B12 Ho1 (Fm-3m)
functional: PBEsol+U
net magnetization: 0.31 μ_B/atom

Co5 Fe1 Pd2 (P3m1)
functional: HSE12
remark: doubtful: the cells may be in different spin or electronic states, so their differences needn't come from the stated change
net magnetization: 1.77 μ_B/atom

Al3 Fe1 Ti2 (10-10) surface (P63/mmc), 8.7 Å thick layer
functional: DFT (r2SCAN)
net magnetization: 0.55 μ_B/atom

Mn2 Ni9 Pt1 (Cmmm)
functional: DFT (PBEsol)
net magnetization: 0.94 μ_B/atom

Co2 Fe2 Ge1, thin (0001)-oriented layer, slab thickness of about 12 Å, indexed in the ordered cell, Fe atoms nearest the surface replaced with Mn
functional: DFT (PBEsol)
net magnetization: 1.53 μ_B/atom

Fe1 O6 Ru1 Sr2 (Fm-3m)
functional: HISS
net magnetization: 0.80 μ_B/atom

In4 Mg1 Mn1 S5 Se3 (Cm)
functional: DFT (PBEsol)
net magnetization: 0.35 μ_B/atom

F6 K1 Os1 (R-3m)
functional: hybrid DFT (HSE06)
net magnetization: 0.38 μ_B/atom